Computed values

monolayer BiOCl contacted by Co(0001)
functional: r²SCAN+rVV10 with HSE06 band edges
remark: this method failed a lab check: a barrier's change between two contacts, against spectra
electron Schottky barrier: -0.404 eV

monolayer BiOBr contacted by TiN(110)
functional: r²SCAN+rVV10 with HSE06 band edges
remark: the sheet didn't stay whole; this method failed a lab check: a barrier's change between two contacts, against spectra
electron Schottky barrier: -0.822 eV